δ-ZrH2 [Fm-3m], r2SCAN structure | LAK (remark: the lattice has imaginary phonons at 295 K in one or more functionals) | mean Fermi velocity 2.95 ×10⁵ m/s
SrHg2 [Imma], r2SCAN structure, axes a < b < c | DFT-r2SCAN | mean Fermi velocity 6.60 ×10⁵ m/s
hexagonal Ta-Ga compound Ta$_6$Ga$_5$ [P6$_3$/mmc], geometry optimized at the r²SCAN level | LAK | mean Fermi velocity 3.94 ×10⁵ m/s
B2 MgLu [Pm$\bar{3}$m], geometry optimized at the r²SCAN level | DFT-HSE06 | mean Fermi velocity 6.61 ×10⁵ m/s
rhombohedral Ca-Au compound Ca$_3$Au$_4$ [R$\bar{3}$], geometry optimized at the r²SCAN level | DFT-HSE06 | mean Fermi velocity 6.71 ×10⁵ m/s
CaHg3 [P63/mmc], r2SCAN structure | r2SCAN + spin-orbit coupling | mean Fermi velocity 8.08 ×10⁵ m/s
orthorhombic Pd-Ga compound Pd$_2$Ga [Pnma], r2SCAN-optimized geometry with lattice parameters b < a < c | LAK | mean Fermi velocity 6.53 ×10⁵ m/s
tetragonal yttrium ruthenium silicide YRu$_2$Si$_2$ [I4/mmm], geometry optimized at the r²SCAN level | DFT-r2SCAN | mean Fermi velocity 5.99 ×10⁵ m/s
fluorite-type Al$_2$Pt [Fm$\bar{3}$m], geometry optimized at the r²SCAN level | LAK | mean Fermi velocity 11.2 ×10⁵ m/s
AlNb$_2$C MAX phase, geometry optimized at the r²SCAN level | r2SCAN + spin-orbit coupling | mean Fermi velocity 6.07 ×10⁵ m/s
tetragonal Zr-Au-In compound Zr$_2$Au$_2$In [P4/mbm], geometry optimized at the r²SCAN level | r2SCAN + spin-orbit coupling | mean Fermi velocity 4.35 ×10⁵ m/s
CsCl-type RuTi, geometry optimized at the r²SCAN level | DFT-PBEsol | mean Fermi velocity 7.19 ×10⁵ m/s
monoclinic Pt$_2$LaGe$_2$ [P2$_1$/c], relaxed using the r2SCAN functional, b the shortest axis and a the longest | DFT-PBEsol | mean Fermi velocity 4.60 ×10⁵ m/s
C15 Os$_2$La [Fd$\bar{3}$m], geometry optimized at the r²SCAN level | LAK | mean Fermi velocity 4.05 ×10⁵ m/s
monoclinic bismuth copper sulfide Bi$_7$Cu$_4$S$_{12}$ [C2/m], relaxed using the r2SCAN functional, b the shortest axis and a the longest | r2SCAN + spin-orbit coupling | mean Fermi velocity 3.34 ×10⁵ m/s
orthorhombic perovskite NbSrO$_3$, r²SCAN geometry, a < c < b setting | LAK | mean Fermi velocity 6.39 ×10⁵ m/s
hexagonal Li-Ca-Sn compound LiCaSn [P$\bar{6}$m2], geometry optimized at the r²SCAN level | DFT-HSE06 | mean Fermi velocity 5.17 ×10⁵ m/s
orthorhombic Sc-Pd-Ga compound ScPdGa [Pnma], r2SCAN-optimized geometry with lattice parameters b < a < c | LAK | mean Fermi velocity 5.89 ×10⁵ m/s
tetragonal Mg-Ga compound Mg$_2$Ga$_5$ [I4/mmm], geometry optimized at the r²SCAN level | LAK | mean Fermi velocity 9.84 ×10⁵ m/s
orthorhombic tungsten nickel boride W$_2$NiB$_2$ [Immm], r2SCAN-optimized geometry with lattice parameters a < b < c | DFT-PBEsol | mean Fermi velocity 4.15 ×10⁵ m/s
rhombohedral Y-Pd compound Y$_3$Pd$_4$ [R$\bar{3}$], geometry optimized at the r²SCAN level | DFT-r2SCAN | mean Fermi velocity 4.48 ×10⁵ m/s
tetragonal Hf-Ag compound HfAg [P4/nmm], geometry optimized at the r²SCAN level | r2SCAN + spin-orbit coupling | mean Fermi velocity 5.36 ×10⁵ m/s
orthorhombic V$_3$CAs [Cmcm], r²SCAN geometry, a < c < b setting | DFT-r2SCAN | mean Fermi velocity 3.08 ×10⁵ m/s
B2 ZnAg, geometry optimized at the r²SCAN level | DFT-PBEsol | mean Fermi velocity 14.8 ×10⁵ m/s
C15 Laves phase Pd$_2$Ba, geometry optimized at the r²SCAN level | LAK | mean Fermi velocity 4.66 ×10⁵ m/s
antiperovskite InY$_3$C, geometry optimized at the r²SCAN level | DFT-r2SCAN (remark: its Fermi surface is small, so slight doping could change this greatly) | mean Fermi velocity 2.85 ×10⁵ m/s
hexagonal strontium rhodium arsenide SrRh$_6$As$_4$ [P$\bar{6}$m2], geometry optimized at the r²SCAN level | r2SCAN + spin-orbit coupling | mean Fermi velocity 3.51 ×10⁵ m/s
C54 TiGe$_2$ [Fddd], r2SCAN-optimized geometry with lattice parameters a < b < c | DFT-HSE06 | mean Fermi velocity 8.84 ×10⁵ m/s
NiAs-type NbS, geometry optimized at the r²SCAN level | DFT-r2SCAN (remark: the lattice has imaginary phonons at 295 K in one or more functionals) | mean Fermi velocity 6.48 ×10⁵ m/s
SrAu5 [P6/mmm], r2SCAN structure | LAK | mean Fermi velocity 10.4 ×10⁵ m/s
hexagonal Cu-Sn compound Cu$_3$Sn [P6$_3$/mmc], geometry optimized at the r²SCAN level | DFT-PBEsol | mean Fermi velocity 10.4 ×10⁵ m/s
tetragonal Rh-Ga compound RhGa$_3$ [P4$_2$/mnm], geometry optimized at the r²SCAN level | DFT-PBEsol | mean Fermi velocity 3.66 ×10⁵ m/s